Simulation summary

Q: What does r2SCAN give for the 99Ru Mössbauer spectrum of Ca2NiRuGe2 [P-4m2]?
A: The isomer shift against Ru metal (Ru) is -0.36 mm/s, the quadrupole coupling (Ru) is -0.16 mm/s, the field gradient Vzz (Ru) is -2.08 ×10²¹ V/m² and the field gradient's asymmetry (Ru) is 0.00.

Task: estimate the r2SCAN result for Ru-99 Mossbauer data on In2 Ru2 Y5 [No. 64].
Answer: isomer shift against Ru metal (Ru) 0.22 mm/s, quadrupole coupling (Ru) 0.33 mm/s, field gradient Vzz (Ru) 4.32 ×10²¹ V/m² and field gradient's asymmetry (Ru) 0.39

Task: estimate the r2SCAN result for Ru-99 Mossbauer data on Hf1 Ru2 Sn1 [No. 123].
Answer: isomer shift against Ru metal (Ru) -0.51 mm/s, quadrupole coupling (Ru) 0.22 mm/s, field gradient Vzz (Ru) 2.84 ×10²¹ V/m² and field gradient's asymmetry (Ru) 0.88

Task: estimate the r2SCAN result for the 99Ru Mössbauer spectrum of HfRuIrIn [F-43m].
Answer: isomer shift against Ru metal (Ru) -0.57 mm/s and quadrupole coupling (Ru) 0.00 mm/s

Task: estimate the r2SCAN result for Ru-99 Mossbauer data on Cu1 Ru1 Y1 [No. 74].
Answer: isomer shift against Ru metal (Ru) 0.05 mm/s, quadrupole coupling (Ru) -0.35 mm/s, field gradient Vzz (Ru) -4.53 ×10²¹ V/m² and field gradient's asymmetry (Ru) 0.38

Q: What does r2SCAN give for Ru-99 Mossbauer data on Co1 Ge1 Ru1 Zn1 [No. 216]?
A: The isomer shift against Ru metal (Ru) is -0.51 mm/s and the quadrupole coupling (Ru) is 0.00 mm/s.

Q: What does r2SCAN give for the 99Ru Mössbauer spectrum of LaYRuPd [F-43m]?
A: The isomer shift against Ru metal (Ru) is 0.05 mm/s and the quadrupole coupling (Ru) is 0.00 mm/s.

Task: estimate the r2SCAN result for Ru-99 Mossbauer data on Fe1 Ru1 Si1 V1 [No. 216].
Answer: isomer shift against Ru metal (Ru) -0.13 mm/s, quadrupole coupling (Ru) -0.02 mm/s, field gradient Vzz (Ru) -0.25 ×10²¹ V/m² and field gradient's asymmetry (Ru) 0.00